| Crystal | Space group | Case | Theory | Remark | Formation energy [eV per atom] |
|---|---|---|---|---|---|
| Ge1 P6 Si2 Zn3 | C2, monoclinic | - | HSE06 | - | -0.31 |
| Al3 Cu2 Sc1 | P6/mmm, hexagonal | - | PBEsol | - | -0.34 |
| Hg3ZnS4 | Cm | - | PBEsol | - | -0.34 |
| Bi1 Nb2 O8 Y1 | I4̄, tetragonal | - | r2SCAN | - | -2.92 |
| Ga1 Si1 Zr4 | P4/mcc, tetragonal | - | SevenNet-0 (machine-learned potential) | - | -0.60 |
| Rb4 S1 Se4 Te1 | Cm, monoclinic | - | SG4 | - | -0.75 |
| Ga1 Nb1 O5 Sr1 | C2/c, monoclinic | - | r2SCAN | - | -2.89 |
| Ga1 Ru2 W1 | P4/mmm, tetragonal | - | LDA | doubtful: it includes the strain energy of another functional's geometry | -0.18 |
| HfCoSi3 | Cmmm | - | HSE06 | doubtful: it includes the strain energy of another functional's geometry | -0.54 |
| Cu3 Ni6 Sb1 Sn2 | P3̄m1, trigonal | - | HSE06 | doubtful: it includes the strain energy of another functional's geometry | -0.18 |
| Pb1 Se5 Sr4 | I4/m, tetragonal | - | r²SCAN+rVV10 | - | -2.05 |
| As1 F10 Ge2 Sb1 | P1, triclinic | - | r²SCAN+rVV10 | - | -2.29 |
| Br3 Hg1 Rb1 | C2/m, monoclinic | - | WC | doubtful: it includes the strain energy of another functional's geometry | -1.09 |
| I1 La1 Pt1 | P3̄m1, trigonal | two-dimensional crystal, 1 layer | PET-MAD-S 1.6+D3(BJ) (machine-learned potential) | - | -1.54 |
| Ag1 Cu1 Ni6 Pb11 Sn1 | Pm, monoclinic | - | SevenNet-0 (machine-learned potential) | - | 0.06 |
| Re1 Se4 W1 | - | two-dimensional crystal | r2SCAN | - | -0.36 |
| Mn1 Pd1 Si2 Y1 | I4̄m2, tetragonal | - | PBEsol | - | -0.80 |
| Al3 Cu1 Rh2 | P4/mmm, tetragonal | - | r2SCAN | - | -0.86 |
| Ag2 Cd1 Ge1 Te4 | I4̄, tetragonal | - | r2SCAN | - | -0.22 |
| In6 Ni3 Pd1 | P3m1, trigonal | - | SevenNet-0 (machine-learned potential) | - | -0.23 |
| Ca1 Zn1 | R3̄m, rhombohedral | - | PET-OMat-S (machine-learned potential) | - | -0.20 |
| Ni3 W1 Zn2 | P4/mmm, tetragonal | - | vdW-DF-cx | doubtful: it includes the strain energy of another functional's geometry | -0.18 |
| Ag2Cu4Al | R3m | - | optB88-vdW | doubtful: it includes the strain energy of another functional's geometry | 0.08 |
| ordered K₀.₂₅Na₁.₇₅O | Imm2, orthorhombic | - | r2SCAN | - | -1.29 |
| As1 Co2 Te2 | P6₃/mmc, hexagonal | two-dimensional crystal, 1 layer | rVV10 | - | -0.07 |
| ordered Hg₀.₄Zn₀.₆Te | R3m, rhombohedral | - | r2SCAN | - | -0.39 |
| Ag1 Al1 Y1 | P6̄2m, hexagonal | - | r2SCAN | - | -0.46 |
| KGaSe2 | C2/c | - | PBEsol | - | -0.91 |
| O6 Rh2 Sr1 | P3̄1m, trigonal | - | MACE-MPA-0 (machine-learned potential) | - | -1.33 |
| Pb2 Pt1 | I4/mcm, tetragonal | - | HSE06 | doubtful: it includes the strain energy of another functional's geometry | -0.23 |
| Lu4Se3S | Pm-3m | - | HSE06 | - | -1.77 |
| Ta2NbAg6 | R-3m | - | LDA | doubtful: it includes the strain energy of another functional's geometry | 0.24 |